crystal  space group  theory  remark  Ti2CrIr–Ti2VIr mixing energy (Fm-3m endmembers as reference) [meV per atom]
Ti8V3CrIr4  Pm-3m  LAK  doubtful  3.125